Simulation summary

SevenNet-l3i5 (machine-learned potential) gives the (10-10) surface of Zr2VCo3 (P63/mmc) (4.3 Å film) a surface energy σ of 2.16 J/m2.